{"compound": "GaAl2", "space_group": "#164", "system": "Ga-site Zn, 1 of 9 replaced", "method": "PET-MAD-S 1.6 (machine-learned potential)", "substitution energy [eV]": -0.13}
{"compound": "CuPt-ordered GaAlAs2", "system": "(11-20) surface, 10.1 Å slab", "method": "PBEsol", "average distance from each atom to its closest neighbor [Å]": 2.448, "distance between the top and bottom atomic planes of the slab [Å]": 8.515, "shortest interatomic distance d_min [Å]": 2.424}
{"compound": "C40 TaSi2", "space_group": "#181", "system": "(0001) surface, 11.0 Å slab", "method": "PBE", "average distance from each atom to its closest neighbor [Å]": 2.594, "distance between the top and bottom atomic planes of the slab [Å]": 8.995, "shortest interatomic distance d_min [Å]": 2.541}
{"compound": "rutile-type ZrO2", "system": "(001) surface, 8.1 Å slab", "method": "PBEsol", "ionization potential (IP) [eV]": 5.19}
{"compound": "ZrSn2PtSe8", "space_group": "#10", "method": "LAK", "directionally averaged hole effective mass (harmonic mean) [m_0]": 0.534}
{"compound": "wurtzite ZnO", "space_group": "P63mc", "system": "Mg substituting for Zn, 12.5% Mg", "method": "PBE", "lattice constant a [Å]": 3.287, "c-axis length [Å]": 5.290, "⟨d_NN⟩ (dopant site, 4-fold coordination) [Å]": 1.986, "lattice volume change on a per-atom basis [%]": -0.273}
{"compound": "B2 KI", "system": "I-site Te, 1 of 16 replaced", "method": "PBE+D4", "total spin magnetic moment of the cell [μ_B]": 0.991, "maximum spin magnetic moment on a single atom [μ_B]": 0.350}
{"compound": "ZrSi2", "space_group": "Cmcm", "system": "neutral Zr vacancy, 30-atom cell, Si-rich", "method": "r2SCAN", "ΔE_f [eV]": 2.05}
{"compound": "NaLiNb2O6", "space_group": "#15", "method": "r2SCAN", "CBM effective mass [m_0]": 3.42}
{"compound": "α-PbO2-type GeO2", "space_group": "Pbcn", "system": "(100) surface, 8.8 Å film", "method": "rSCAN", "ionization potential (IP) [eV]": 8.84}
{"compound": "InGaAlP3", "space_group": "#156", "system": "(11-20) surface, 5.9 Å slab", "method": "PBEsol", "conduction band minimum below the vacuum level [eV]": 4.98}
{"compound": "Mg2SSe", "space_group": "#160", "system": "(11-20) surface, 18.2 Å slab", "method": "PBE", "remark": "doubtful: it includes the strain energy of another functional's geometry", "surface energy σ [J/m^2]": 0.52}